DFT results

Task: estimate the ωB97X-D3(BJ) result for the gas-phase silylation MoOCl3 + Si2Cl6 → MoO(SiCl3)Cl2 + SiCl4.
Answer: Mo-Si distance (new bond in the first product) 2.47 Å, Mo-Si Mayer bond order (new bond in the first product) 0.96, Hirshfeld charge on the Mo in the first product 0.63 e, Si-Cl distance (new bond in the second product) 2.02 Å, Si-Cl Mayer bond order (new bond in the second product) 1.25 and Hirshfeld charge on the Si in the second product 0.34 e